DFT results

We ran DFT (r2SCAN) on half-Heusler HfCoSb (remark: signs depend on the cell's orientation) and found that its second-order non-linear optical coefficient d14 is -31.4 pm/V. We ran PBEsol+U on Ag3P2O7 in Imma and found that its position of the strongest infrared absorption band is 977 1/cm, its I_IR of the strongest band is 3023 km/mol, its total IR intensity is 7597 km/mol and its maximum polar-mode LO frequency ω_LO is 1128 1/cm.